- Mg2SnSiAs4 [C2, monoclinic]: revTPSS (remark: doubtful: it includes the strain energy of another functional's geometry) ΔE_f -0.33 eV atom⁻¹
- CuSn2SbBr8 [P4mm, tetragonal]: PET-MAD-S 1.6 (machine-learned potential) (remark: doubtful: it includes the strain energy of another functional's geometry) ΔE_f -0.55 eV atom⁻¹